Simulation summary

amorphous InGaZnO4 with 6.9 OH per nm², reaction O-H* + Ru(EtCp)2 → O-Ru(EtCp)* + EtCpH (Ru(EtCp)2 = bis(ethylcyclopentadienyl)ruthenium), 1.16 nm² cell by HSE06-D3(BJ)//r²SCAN+rVV10 (remark: not checked against measurements; one patch of a glass that a learned potential made; the slab has a lower form) → reaction energy (from the separated reactants to the adsorbed products) 0.10 eV, reaction energy (from the separated reactants to the separated products) 1.74 eV, reaction energy (from the separated reactants to the separated products, with the surface annealed) 1.52 eV, desorption energy of the gaseous product 1.64 eV
gaseous SnMe3I, name: iodotrimethyltin by binary-encounter-Bethe (BEB) theory on Hartree-Fock orbitals with an ωB97M-V threshold (remark: not checked against measurements) → electron-impact ionization rate coefficient (Maxwellian electrons, kT = 2 eV) 9.1e-16 m³/s, electron-impact ionization rate coefficient (Maxwellian electrons, kT = 3 eV) 6.1e-15 m³/s, electron-impact ionization rate coefficient (Maxwellian electrons, kT = 5 eV) 3.4e-14 m³/s, electron-impact ionization rate coefficient (Maxwellian electrons, kT = 10 eV) 1.5e-13 m³/s
zinc-blende InP (F-43m), Au on In's site, net spin 1 μB at charge -1 and 0 μB at charge -2 by HSE06 hybrid DFT (remark: such values missed their lab check) → emission width at 0 K (electron capture at charge -1) 0.12 eV, emission width at 0 K (hole capture at charge -2) 0.12 eV
H interstitial in an amorphous Ga-Zn mixed oxide (Ga:Zn = 5:1 by moles of metal) by HISS (remark: a learned potential made the glass; not checked against measurements) → standard deviation over sites of the transition level (+1/-1, counting only the hydride at -1) 0.20 eV